| Formula | Symmetry | Case | Functional | Remark | Result | expt. |
|---|---|---|---|---|---|---|
| orthorhombic ordered RbTa₀.₅Nb₀.₅O₃ | Imm2 | +1.12% shear strain between [010] and [100] | DFT-PBEsol | doubtful | orientationally averaged effective hole mass (harmonic average) 1.581 m₀ | - |
| ScTi2AlO6 | R3 | on the lattice of ScTi2VO6 | DFT-PBEsol | - | total magnetic moment per atom 0.20 μ_B/atom | - |
| Fe3Co2Pt6Ni | Amm2 | at 1.5 GPa | DFT-PBEsol | - | lattice constant a 2.673 Å; b 5.357 Å; c 21.93 Å; ρ_calc 16.02 g/cc; average nearest-neighbour interatomic distance 2.618 Å; d_min(Ni–first shell) 2.622 Å | - |
| trigonal LaYZn₂Ga₂ | P3̄m1 | - | DFT-PBEsol | - | D(E) averaged from about 0.2 eV below to about 0.2 eV above E_F 0.548 states/eV per atom | - |
| rhombohedral BiAlO3 | R3c | +0.5% biaxial strain in the (11-20) plane | hybrid DFT (HSE06) | - | calculated VBM–CBM gap 4.22 eV | - |
| rhombohedral ordered TlO₃Br₀.₅Cl₀.₅ | R3m | - | MACE-MPA-0 (machine-learned potential) | - | compression modulus 18 GPa | - |
| NaLiLuSbS4 | P2/m | - | DFT-PBEsol | - | orientationally averaged effective hole mass (harmonic average) 0.337 m₀ | - |
| hexagonal CaCdOS | P6₃mc | - | hybrid DFT (HSE06) | - | calculated VBM–CBM gap 2.90 eV | - |
| cubic GeTe | - | at 2 GPa | DFT-PBEsol | doubtful: the gap is so narrow that the bands may be crossed or inverted | calculated VBM–CBM gap 0.04 eV | GeTe (amorphous) at ambient pressure: optical gap = 0.7 eV (298 K, Tauc gap) |
| orthorhombic VO₂ | Fmm2 | on the lattice of TaO2 | DFT (r2SCAN) | - | total magnetic moment per atom 0.33 μ_B/atom | - |
| Zr5TaSi4 | P4/m | -1.2% biaxial strain in the (001) plane | BEEF-vdW | - | D(E) averaged from about 0.2 eV below to about 0.2 eV above E_F 0.625 states/eV per atom | - |
| monoclinic ordered Pb₂CdSe₁.₅Te₁.₅ | Cm | - | DFT-PBEsol | - | atomic volume 28.7 Å^3/atom | - |